Mg2CdS3 (Fdd2), Cd on S's site, site 16b at 0.0 0.25 0.37, in the growth that favours it most
functional: r2SCAN with HSE06 band edges
remark: further charges may be stable
formation energy at the VBM for charge state +2: -0.91 eV
formation energy at the VBM for charge state +1: 1.39 eV
formation energy at the VBM for charge state 0: 4.02 eV
formation energy at the VBM for charge state -1: 7.67 eV
formation energy at the VBM for charge state -2: 11.43 eV